First-principles data

amorphous SiO2 with 4.1 OH per nm²; r2SCAN+rVV10 (remark: one small patch, and a learned potential made the glass; the surface is metastable, as it has a lower form; a thin slab's edges, which may be those of its other face); valence band maximum relative to the vacuum level: -8.15 eV; conduction band minimum relative to the vacuum level: -1.93 eV
free-standing monolayer WS2 (2H) under 4% biaxial tension; dielectric-dependent range-separated hybrid r2SCAN (remark: such values missed their lab check); valence band maximum relative to the vacuum level: -6.17 eV
free-standing monolayer 1T-SnSe2; rev-vdW-DF2 (remark: such values missed their lab check); valence band maximum relative to the vacuum level: -6.17 eV
hydroxylated bixbyite In2O3(111), with 3.4 bridging OH per nm²; r2SCAN+rVV10 (remark: a thin slab's edges, which may be those of its other face); valence band maximum relative to the vacuum level: -5.77 eV; conduction band minimum relative to the vacuum level: -4.00 eV
free-standing monolayer MoS2 (2H) under 2% biaxial tension; dielectric-dependent range-separated hybrid r2SCAN (remark: such values missed their lab check); valence band maximum relative to the vacuum level: -6.51 eV
hydroxylated hexagonal La2O3(0001), with 10.0 OH per nm²; HSE06//r2SCAN+rVV10 (remark: one of several forms of this termination; the surface is metastable, as it has a lower form; a thin slab's edges, which may be those of its other face); valence band maximum relative to the vacuum level: -5.20 eV
amorphous Al2O3 with 7.2 F per nm²; r2SCAN+rVV10 (remark: one small patch, and a learned potential made the glass; the surface is metastable, as it has a lower form; a thin slab's edges, which may be those of its other face); valence band maximum relative to the vacuum level: -8.39 eV; conduction band minimum relative to the vacuum level: -3.87 eV
Si(100)-(2×1), with one OH and one H on each dimer, and every OH on the same side of the row; r2SCAN+rVV10 (remark: a thin slab's edges, which may be those of its other face); valence band maximum relative to the vacuum level: -4.87 eV; conduction band minimum relative to the vacuum level: -3.56 eV
fluorinated rutile GeO2(110), with 5.6 terminal F and 5.6 bridging F per nm²; HSE06//r2SCAN+rVV10 (remark: a thin slab's edges, which may be those of its other face); valence band maximum relative to the vacuum level: -10.75 eV; conduction band minimum relative to the vacuum level: -6.68 eV
free-standing monolayer GaSe; r2SCAN+rVV10 (remark: such values missed their lab check); valence band maximum relative to the vacuum level: -6.08 eV
free-standing monolayer ZrNCl (β); r2SCAN+rVV10+SOC (remark: such values missed their lab check); valence band maximum relative to the vacuum level: -6.95 eV
Si0.5Ge0.5(100)-(2×1), with one H on each dimer atom; r2SCAN+rVV10 (remark: one random arrangement of the alloy; a thin slab's edges, which may be those of its other face); valence band maximum relative to the vacuum level: -5.02 eV; conduction band minimum relative to the vacuum level: -3.57 eV